DFT results

According to r²SCAN, an O atom (bonded to 2 In and 1 Ga; 3.82 Å from the defect) at interstitial H (charge -1; as H on metal; nearest metals Zn at 1.6 Å, Zn at 1.7 Å, Ga at 2.5 Å, Ga at 2.8 Å and In at 3.5 Å) in amorphous InGaZnO4 (remark: not checked against measurements; a learned potential made the glass; usually not the lowest form at this charge; includes a lasting rearrangement of the glass; without the cell's charged background, about 0.2 eV higher per unit of positive charge; with the core hole its sign may differ) has an initial-state O 1s binding-energy shift (relative to its element's mean in the defect-free film) of -0.56 eV and an initial-state O 1s binding-energy shift (relative to the same atom without the defect) of -0.17 eV.